First-principles data

Calculations on an adlayer of atomic O on Si-terminated ZrSi2(021) (axes c < a < b) (0.92 nm² cell) with harmonic free energies on optB88-vdW//rev-vdW-DF2 (remark: not checked against measurements; rough, and ignores reactions; a lower bound, as no denser layer was counted) yield a thermodynamic equilibrium coverage (T = 200 °C, p = 10 Pa O2) of 17.5 per nm², a thermodynamic equilibrium coverage (T = 300 °C, p = 10 Pa O2) of 17.5 per nm² and a thermodynamic equilibrium coverage (T = 400 °C, p = 10 Pa O2) of 17.5 per nm².